| Formula | Symmetry | Method | V/N [A^3/atom] |
|---|---|---|---|
| monoclinic HgSn9Se18 | #12 | r²SCAN+rVV10 | 26.9 |
| trigonal Sr3Ga2SnGe3O14 | #150 | DFT (r2SCAN) | 13.6 |
| monoclinic Ca3Mg5F16 | #15 | r²SCAN+rVV10 | 11.7 |
| rhombohedral GdMg7Hg24PTe31 | #160 | r²SCAN+rVV10 | 34.3 |